First-principles data

| Compound | Symmetry | System | Functional | Remark | Result |
|---|---|---|---|---|---|
| Ca3Pd2 | P4/mbm | neutral Ca vacancy (6-fold site), 30-atom cell | vdW-DF3-opt2 | - | density of states within about 0.4 eV of the Fermi energy 0.476 states/eV per atom |
| Y5Rh2Pd | Fmmm | - | DFT (PBEsol) | doubtful: it relaxed to a cell whose proportions differ from the given one's by over 8% | density of states within about 0.4 eV of the Fermi energy 0.867 states/eV per atom |
| GeSi₉Sn₂ | No. 156 | Ge-site Ga, 1 of 4 replaced | hybrid DFT (HSE06) | - | density of states within about 0.4 eV of the Fermi energy 0.058 states/eV per atom |
| Sr₄Zn | No. 221 | - | DFT (PBEsol) | - | density of states within about 0.4 eV of the Fermi energy 1.325 states/eV per atom |
| Ga₃N₂Y₇ | No. 10 | Ga-site Hg (12-fold site), 1 of 6 replaced | DFT (PBEsol) | - | density of states within about 0.4 eV of the Fermi energy 0.519 states/eV per atom |
| Al₆Sc₂Zr | No. 191 | neutral vacancy on the Zr sublattice, 54-atom simulation cell | DFT (r2SCAN) | - | density of states within about 0.4 eV of the Fermi energy 0.356 states/eV per atom |
| Hf2NbPd9 | P4/mmm | - | hybrid DFT (HSE06) | - | density of states within about 0.4 eV of the Fermi energy 0.554 states/eV per atom |
| AlFeHfPt | No. 216 | neutral vacancy on the Hf sublattice, 32-atom simulation cell | DFT (r2SCAN) | - | density of states within about 0.4 eV of the Fermi energy 0.512 states/eV per atom; spin polarization P close to the Fermi level -5.24 %; total spin magnetic moment of the cell 13.17 μ_B; largest local spin magnetic moment μ_spin 2.620 μ_B |
| LaPt3Al2 | P6/mmm | Pb substituting for Al, 1 in 12 | DFT (r2SCAN) | - | density of states within about 0.4 eV of the Fermi energy 0.363 states/eV per atom |
| AlAu | No. 63 | - | TM | - | density of states within about 0.4 eV of the Fermi energy 0.257 states/eV per atom |
| Ag₂P₄Sr₃Zn₂ | No. 164 | P-site Si (4-fold site), 1 of 16 replaced | vdW-DF-C09 | - | density of states within about 0.4 eV of the Fermi energy 0.102 states/eV per atom |
| IrCuZn6 | Pmm2 | neutral Zn vacancy (site 2 of 4), 32-atom cell | DFT (PBEsol) | - | density of states within about 0.4 eV of the Fermi energy 0.305 states/eV per atom |
| Ca6ZnGa | I4/mmm | - | hybrid DFT (HSE06) | - | density of states within about 0.4 eV of the Fermi energy 0.606 states/eV per atom |
| BPt₂ | No. 194 | - | r2SCAN+rVV10 | - | density of states within about 0.4 eV of the Fermi energy 0.487 states/eV per atom |
| Co₇GePtSi₃ | No. 6 | - | DFT (PBEsol) | - | density of states within about 0.4 eV of the Fermi energy 0.922 states/eV per atom; spin polarization P close to the Fermi level -12.53 %; largest local spin magnetic moment μ_spin 0.485 μ_B |
| Ga₂LaSi₂ | No. 164 | - | r2SCAN+SOC | - | density of states within about 0.4 eV of the Fermi energy 0.365 states/eV per atom |